DFT (PBEsol) gives Hf2VMo2 (R-3m) (+3.6% uniaxial strain along [11-20]) an electronic density of states near the Fermi level (within about 0.2 eV) of 1.117 states/eV per atom, an energy difference ΔE with respect to the unstrained lattice of 7.854 meV atom⁻¹ and a uniaxial tensile stress (negative in compression) of 4.033 GPa.

HSEsol predicts that MgZnCd2Te4 (Pm) has a theoretical bandgap energy of 1.94 eV.